Calculated properties

Q: What does DFT-PBEsol give for monoclinic Pt₂AuAg (P2/m)?
A: The volume per atom is 15.7 A^3/atom.

Task: estimate the vdW-DF-cx result for hexagonal Cu₂Si (P6₃/mmc) (at 6 GPa).
Answer: average DOS within approximately ±0.2 eV of the Fermi level 0.271 states/eV per atom

Q: What does DFT (r2SCAN) give for orthorhombic HfTi₃O₈ (Cmmm) (+3% biaxial strain in the (100) plane)?
A: The direction-averaged hole mass m_h (harmonic mean) is 2.164 mₑ and the average in-plane normal stress (+ tensile, − compressive) is 15.54 GPa.

Q: What does r2SCAN+rVV10 give for TiPb2S4Se2 (P-3m1) (remark: doubtful: it includes the strain energy of another functional's geometry)?
A: The E_form is -0.52 eV atom⁻¹.

Q: What does rigid-ion Morse (force field) give for orthorhombic ZrSnO₄ (Cmmm) (-1% biaxial strain in the (010) plane)?
A: The E(ε) − E(0) is 4.790 meV atom⁻¹ and the average in-plane normal stress (+ tensile, − compressive) is -6.323 GPa.

Q: What does MACE-MPA-0 (machine-learned potential) give for tetragonal ScAlN₂ (P4/mmm) (-0.8% biaxial strain in the (110) plane)?
A: The E(ε) − E(0) is 1.737 meV atom⁻¹ and the average in-plane normal stress (+ tensile, − compressive) is -3.460 GPa.

Task: estimate the PBE+D3(BJ) result for trigonal In₃GaSe₄ (P3m1).
Answer: calculated bandgap 0.36 eV

Task: estimate the r2SCAN+rVV10 result for hexagonal V₂STe₂ (P-6m2).
Answer: magnetic moment 0.62 μB/atom

Task: estimate the DFT-PBEsol result for rhombohedral Mg₂Cd₂TeSe₃ (R3m) (on the lattice of Mg2Zn2TeSe3).
Answer: mean nearest-neighbour distance 2.518 Å and mean distance d_avg of the 4 nearest atoms from the Cd site 2.574 Å

Q: What does Stillinger-Weber (force field) give for trigonal CdHgSSe (P3m1)?
A: The bulk modulus B is 59 GPa.

Task: estimate the DFT (LDA) result for monoclinic Mg₂SnGeO₄ (Cm) (-1% uniaxial strain along [100]) (remark: doubtful).
Answer: direction-averaged hole mass m_h (harmonic mean) 0.655 mₑ

Q: What does DFT-PBE give for tetragonal Fe₂Co₃Au₃ (P-4m2) (on the lattice of Fe2Co3Cu3)?
A: The magnetic moment is 1.23 μB/atom.

Q: What does AM05 give for Bi2TiScO6 (Amm2)?
A: The calculated bandgap is 0.00 eV.

Task: estimate the AM05 result for rhombohedral Ba₂PCl (R-3m) (-1.5% biaxial strain in the (10-10) plane).
Answer: E(ε) − E(0) 2.722 meV atom⁻¹ and average in-plane normal stress (+ tensile, − compressive) -0.848 GPa

Q: What does LAK give for orthorhombic Nb₄CAs₃ (Pmmm)?
A: The average DOS within approximately ±0.2 eV of the Fermi level is 0.704 states/eV per atom.

Q: What does SevenNet-l3i5 (machine-learned potential) give for CrB-type ZrSi?
A: The bulk modulus B is 117 GPa.